Computed values

optB88-vdW run on monoclinic ScWN3(010) [P21/m, #11], 3.5 Å film (remark: doubtful: it includes the strain energy of another functional's geometry) finished: surface formation energy = 1.37 J/m²